Computed values

HSE06 predicts that N on C's site next to a vacancy of Si in 4H-SiC in P63mc (on the hexagonal site of C and the quasi-cubic site of Si, net spin 1 μB at charge -2 and 0 μB at charge -3) (remark: such values missed their lab check) has an energy released on relaxing charge state -2 from the equilibrium geometry of charge state -3 to its own of 0.36 eV, a S (q = -2, from the q = -3 geometry) of 4.9, an effective harmonic phonon energy of the q = -2 potential energy curve in the -2/-3 configuration coordinate diagram of 66 meV, an energy released on relaxing charge state -3 from the equilibrium geometry of charge state -2 to its own of 0.40 eV, a S (q = -3, from the q = -2 geometry) of 5.2 and an effective harmonic phonon energy of the q = -3 potential energy curve in the -2/-3 configuration coordinate diagram of 71 meV.